Simulation summary

We ran r²SCAN on the (111) surface of TaH2 in Fm-3m (15.6 Å film) and found that its separation of the film's two opposite outermost atomic planes is 14.53 Å and its smallest interatomic separation is 1.870 Å.
We ran HSE06 on the K2HSBr (0 1 0) surface in P2_1/m, no. 11 (7.2 Å thick film) and found that its separation of the film's two opposite outermost atomic planes is 5.662 Å and its smallest interatomic separation is 1.345 Å.
When the Cd4ZnSTe4 (1 0 0) surface in Imm2, no. 44 (6.7 Å thick film) is calculated with GGA-PBEsol (remark: doubtful: the cells may differ in a second way, such as a distortion that only some of them made, so their differences needn't come from the stated change), the separation of the film's two opposite outermost atomic planes is 4.992 Å.
We ran HSE06 on the (110) surface of KSrRhH6 in F-43m (8.1 Å film) and found that its separation of the film's two opposite outermost atomic planes is 7.628 Å and its smallest interatomic separation is 1.633 Å.
When the AgH3NBr (0 1 0) surface in P2_1/m, no. 11 (11.8 Å thick film) is calculated with HSE06, the separation of the film's two opposite outermost atomic planes is 11.09 Å and the smallest interatomic separation is 1.012 Å.
When the K5H3F2 (0 1 0) surface in C2/m, no. 12 (7.7 Å thick film) is calculated with r²SCAN, the separation of the film's two opposite outermost atomic planes is 5.872 Å and the smallest interatomic separation is 2.546 Å.
When the (110) surface of Eu2RuH6 in Fm-3m (7.8 Å film) is calculated with GGA-PBEsol, the separation of the film's two opposite outermost atomic planes is 7.365 Å and the smallest interatomic separation is 1.703 Å.
We ran r²SCAN on the NaCa3Bi2H (1 0 0) surface in Immm, no. 71 (9.2 Å thick film) and found that its separation of the film's two opposite outermost atomic planes is 8.265 Å and its smallest interatomic separation is 2.183 Å.
We ran HSE06 on the Ca2H3Br (10-10) surface in P-3m1, no. 164 (10.0 Å thick film) and found that its separation of the film's two opposite outermost atomic planes is 9.037 Å and its smallest interatomic separation is 2.087 Å.
We ran r²SCAN on the NaBH3 (1 1 0) surface in P-1, no. 2 (11.2 Å thick film) and found that its separation of the film's two opposite outermost atomic planes is 9.860 Å and its smallest interatomic separation is 1.239 Å.
We ran HSE06 on the AcOH (1 1 0) surface in F-43m, no. 216 (4.1 Å thick film) and found that its separation of the film's two opposite outermost atomic planes is 2.541 Å and its smallest interatomic separation is 2.310 Å.
We ran r²SCAN on the (100) surface of Li2HgHF6 in C2/m (8.4 Å film) and found that its separation of the film's two opposite outermost atomic planes is 7.239 Å and its smallest interatomic separation is 1.062 Å.
We ran r²SCAN on the (100) surface of Sr2TeH2 in I4/mmm (12.3 Å film) and found that its separation of the film's two opposite outermost atomic planes is 10.33 Å and its smallest interatomic separation is 2.295 Å.